Compound; Space group; Case; Theory; Remark; Result
Cs2BaCd2Te4; C2/m; -; r2SCAN; -; "lattice parameter a 18.38 Å; unit cell dimension b 4.804 Å; c-axis length 9.241 Å; density ρ 4.935 g cm⁻³; mean nearest-neighbour distance 3.142 Å; lattice angle β of the conventional cell 110.1 degrees"
Ge2Ni3Pd3Si; P-62m; -; SevenNet-0 (machine-learned potential); doubtful: it relaxed to a cell whose proportions differ from the given one's by over 8%; heat of formation -0.5 eV/atom
Ru2Ni; Cmcm; (001) surface, 4.2 Å film; HSE06; -; work function 5.1 eV
Sc2Mn2Fe3CoC2; Fmmm; -; PBEsol; -; V/N 11 Å^3/atom
AlGa2LaPt (100); Imm2; 4.3 Å thick film; PET-OMat-S (machine-learned potential); -; surface energy σ 1.1 J/m^2
CuLaS2; P2_1/c; I on the S site (I_S) (3-fold site), 1 of 16 replaced; HSE06; -; energy of substitution 2.2 eV
NbNi17; P-6m2; far pair; PBEsol; -; "lattice parameter a 7.428 Å; c-axis length 8.091 Å; shortest Nb···Nb pair distance d_min 4.045 Å"
MoRuCoAl9; R3; Au substituting for Co, 1 in 4; r2SCAN; -; "lattice parameter a 4.885 Å; c-axis length 25.48 Å; mean dopant-site bond length (CN = 12) 2.770 Å"
AgCaPt4; F-43m; neutral H interstitial (H_i), 24-atom cell, μi = μi(pure element); PBEsol; -; E_form 0.2 eV
Al5Co2IrNi2 (110); P4mm; 4.1 Å thick film; optB86b-vdW+SOC; -; net magnetic moment μ 0.1 μB/atom
AlCdCuS3; Cm; -; PBEsol; -; "Voigt–Reuss–Hill shear modulus 27.20 GPa; E_Hill 73.11 GPa; Poisson's ratio (Voigt–Reuss–Hill average) 0.344; vL (polycrystal) 5.263 km/s; speed of sound (shear waves, polycrystal) 2.566 km/s"
CrNiP (010); Pnma; 5.2 Å thick film; PBEsol+DMFT; not the ground state; calculated E_gap 0.0 eV
AsNbP2Ta2 (010); Amm2; 10.0 Å thick film; r2SCAN; -; surface energy σ 2.7 J/m^2
AgAuCaIn (110); F-43m; 7.3 Å thick film; HSE06; doubtful; DOS within ~0.2 eV of EF 0.307 states/eV per atom
Se8TaZr3; -; two-dimensional (2D) nanosheet; GFN1-xTB (tight binding); -; DOS within ~0.4 eV of EF 0.579 states/eV per atom
CdHg2S2Se; Cmc2_1; As on the Se site (As_Se), 1 of 6 replaced; SCAN+rVV10; doubtful: it includes the strain energy of another functional's geometry; energy of substitution 1.7 eV